Simulation summary

Calculations on Ni2GeSi (Pmc21) (+1% biaxial strain in the (010) plane) with DFT-PBEsol yield a density of states within about 0.2 eV of the Fermi level of 0.270 states/eV per atom, an energy relative to the unstrained cell of 2.290 meV/atom and a mean in-plane stress, positive in tension of 2.869 GPa.